r2SCAN+rVV10 gives In1 K3 La2 S6 (C2/m) an electron DOS effective mass of 2.1 mₑ, a conduction-band effective DOS at 300 K of 7.8e+19 cm^-3, a gap to the next-higher conduction band of 0.91 eV, a hole effective mass mp* of 2.5 mₑ, a m*_DOS,h of 3.4 mₑ and a 300 K effective density of valence-band states NV of 1.6e+20 cm^-3.
r2SCAN predicts that Na6 P4 Pb3 S16 (R3m) has an electron DOS effective mass of 3.6 mₑ, a conduction-band effective DOS at 300 K of 1.7e+20 cm^-3, a gap to the next-higher conduction band of 0.13 eV, a hole effective mass mp* of 1.7 mₑ, a m*_DOS,h of 3.4 mₑ and a 300 K effective density of valence-band states NV of 1.6e+20 cm^-3.
r2SCAN+U predicts that Br6 Rb1 Tl1 U1 (P-31c) has an electron DOS effective mass of 15 mₑ, a conduction-band effective DOS at 300 K of 1.5e+21 cm^-3, an energy of the next same-spin conduction band above the lowest conduction band of 0.00 eV, an absolute energy difference between the majority- and minority-spin conduction band edges of 0.98 eV, a hole effective mass mp* of 6.4 mₑ and a m*_DOS,h of 3.8 mₑ.
r2SCAN+rVV10 gives KBaNbS4 (Pnma) an electron DOS effective mass of 3.1 mₑ, a conduction-band effective DOS at 300 K of 1.3e+20 cm^-3, a gap to the next-higher conduction band of 0.00 eV, a hole effective mass mp* of 1.2 mₑ, a m*_DOS,h of 1.4 mₑ and a 300 K effective density of valence-band states NV of 4.1e+19 cm^-3.
r2SCAN+rVV10 gives As1 La2 N1 (P2/c) an electron DOS effective mass of 1.0 mₑ, a conduction-band effective DOS at 300 K of 2.7e+19 cm^-3, a gap to the next-higher conduction band of 0.17 eV, a hole effective mass mp* of 0.52 mₑ, a m*_DOS,h of 0.74 mₑ and a 300 K effective density of valence-band states NV of 1.6e+19 cm^-3.
r2SCAN predicts that HfZrO4 (I41md) has an electron DOS effective mass of 1.1 mₑ, a conduction-band effective DOS at 300 K of 2.7e+19 cm^-3, a gap to the next-higher conduction band of 0.15 eV, a hole effective mass mp* of 2.0 mₑ, a m*_DOS,h of 9.8 mₑ and a 300 K effective density of valence-band states NV of 7.7e+20 cm^-3.
r2SCAN gives O8 Rb1 Tl1 W2 (P-3m1) an electron DOS effective mass of 6.2 mₑ, a conduction-band effective DOS at 300 K of 3.9e+20 cm^-3, a gap to the next-higher conduction band of 1.75 eV, a hole effective mass mp* of 4.5 mₑ, a m*_DOS,h of 13 mₑ and a 300 K effective density of valence-band states NV of 1.2e+21 cm^-3.
r2SCAN gives O24 P6 Sn3 W1 (R3) an electron DOS effective mass of 16 mₑ, a conduction-band effective DOS at 300 K of 1.6e+21 cm^-3, a gap to the next-higher conduction band of 0.01 eV, a hole effective mass mp* of 9.5 mₑ, a m*_DOS,h of 14 mₑ and a 300 K effective density of valence-band states NV of 1.3e+21 cm^-3.
r2SCAN gives Bi1 Ir1 O8 Y2 (Cmmm) an electron DOS effective mass of 10 mₑ, a conduction-band effective DOS at 300 K of 8.1e+20 cm^-3, an energy of the next same-spin conduction band above the lowest conduction band of 0.00 eV, a hole effective mass mp* of 6.1 mₑ, a m*_DOS,h of 7.9 mₑ and a 300 K effective density of valence-band states NV of 5.6e+20 cm^-3.
r2SCAN+rVV10 gives I1 O1 Tl3 (P63/mmc) an electron DOS effective mass of 1.1 mₑ, a conduction-band effective DOS at 300 K of 2.8e+19 cm^-3, a gap to the next-higher conduction band of 0.11 eV, a hole effective mass mp* of 0.42 mₑ, a m*_DOS,h of 0.92 mₑ and a 300 K effective density of valence-band states NV of 2.2e+19 cm^-3.
r2SCAN+U predicts that F5 Mn1 V1 (C2/c) has an electron DOS effective mass of 20 mₑ, a conduction-band effective DOS at 300 K of 2.2e+21 cm^-3, an energy of the next same-spin conduction band above the lowest conduction band of 0.00 eV, an absolute energy difference between the majority- and minority-spin conduction band edges of 1.23 eV, a hole effective mass mp* of 6.0 mₑ and a m*_DOS,h of 8.2 mₑ.
r2SCAN predicts that bismuth tantalate (Pnc2) has an electron DOS effective mass of 3.3 mₑ, a conduction-band effective DOS at 300 K of 1.5e+20 cm^-3, a gap to the next-higher conduction band of 0.00 eV, a hole effective mass mp* of 1.9 mₑ, a m*_DOS,h of 4.5 mₑ and a 300 K effective density of valence-band states NV of 2.4e+20 cm^-3.
r2SCAN+rVV10 gives C22H26N4O4 (P-1) an electron DOS effective mass of 5.9 mₑ, a conduction-band effective DOS at 300 K of 3.6e+20 cm^-3, a gap to the next-higher conduction band of 0.11 eV, a hole effective mass mp* of 6.6 mₑ, a m*_DOS,h of 5.4 mₑ and a 300 K effective density of valence-band states NV of 3.2e+20 cm^-3.
r2SCAN gives As2 H1 K1 O6 (P21/c) an electron DOS effective mass of 0.55 mₑ, a conduction-band effective DOS at 300 K of 1e+19 cm^-3, a gap to the next-higher conduction band of 1.21 eV, a hole effective mass mp* of 44 mₑ, a m*_DOS,h of 22 mₑ and a 300 K effective density of valence-band states NV of 2.6e+21 cm^-3.
r2SCAN predicts that N6 Sr1 Ti4 (Cmcm) has an electron DOS effective mass of 2.6 mₑ, a conduction-band effective DOS at 300 K of 1e+20 cm^-3, a gap to the next-higher conduction band of 0.00 eV, a hole effective mass mp* of 1.3 mₑ, a m*_DOS,h of 3.1 mₑ and a 300 K effective density of valence-band states NV of 1.4e+20 cm^-3.
r2SCAN predicts that β-thulium disilicate has an electron DOS effective mass of 0.50 mₑ, a conduction-band effective DOS at 300 K of 8.8e+18 cm^-3, a gap to the next-higher conduction band of 1.35 eV, a hole effective mass mp* of 3.3 mₑ, a m*_DOS,h of 4.5 mₑ and a 300 K effective density of valence-band states NV of 2.4e+20 cm^-3.